DFT results

Q: What does DFT (PBEsol) give for chalcostibite CuSbS2 (Pnma)?
A: The theoretical E_gap is 0.62 eV.
As measured, it has a band gap of 1.5 eV (direct, p-type).